crystal  symmetry  system  theory  remark  result
RuMo<sub>8</sub>(110) slab  I4/mmm  13.2 Å film  GGA-PBEsol  doubtful  electronic density of states near the Fermi level (within about 0.2 eV) 1.040 states/eV per atom
CaMnCl4  P2/m  sheet, 1 layer  rVV10  -  formation energy -1.9 eV atom⁻¹
ZnSiO<sub>3</sub>(001) slab  Pnma  9.6 Å film  HSE  -  calculated band-gap energy 4.5 eV
Al<sub>4</sub>InP<sub>2</sub>As<sub>3</sub>  Cm  -  HSE  -  calculated band-gap energy 2.1 eV
TiAuAl  F-43m  -  r²SCAN  -  polycrystalline shear modulus in the Voigt-Reuss-Hill approximation 61.49 GPa; E<sub>VRH</sub> 159.5 GPa; elastic tensor component C<sub>11</sub> 189.1 GPa; elastic tensor component C<sub>12</sub> 101.7 GPa; elastic tensor component C<sub>44</sub> 77.30 GPa; Hill-averaged Poisson ratio 0.297
YCaS<sub>2</sub>  P6<sub>3</sub>/mmc  -  HISS  -  electronic density of states near the Fermi level (within about 0.4 eV) 0.295 states/eV per atom
Ni<sub>2</sub>FeNb(100) slab  I4/mmm  5.4 Å film  GGA-PBEsol  -  ⟨d<sub>NN</sub>⟩ 2.483 Å; z<sub>max</sub> − z<sub>min</sub> of the slab's atomic positions 3.732 Å; closest atom–atom distance 2.446 Å
Au<sub>3</sub>Pt  C2/m  -  WC  -  electronic density of states near the Fermi level (within about 0.4 eV) 0.312 states/eV per atom
Pt<sub>7</sub>ZrSi<sub>2</sub>  I4/mmm  -  MACE-MPA-0 (machine-learned potential)  -  lowest q = 0 optical phonon frequency ν<sub>opt</sub> (minus sign if imaginary) 64.58 cm⁻¹
VPt2Ni  F222  -  GGA-PBEsol  -  volume per atom 13 A^3/atom
ZnFeTi<sub>4</sub>(110) slab  P4/mmm  6.2 Å film  PBEsol+DMFT  -  maximum long-time d-shell magnetic moment in the paramagnetic phase 0.728 Bohr magnetons; largest instantaneous d-shell moment m<sub>inst</sub> 1.841 Bohr magnetons; mass enhancement m*/m 1.466
MgCdSeTe  Cc  neutral Xe interstitial, 32-atom cell, from the pure elements  GGA-PBEsol  -  energy of formation 2.8 eV